* In6Ag4Rb (No. 187): DFT-PBEsol formation energy from the elements -0.09 eV per atom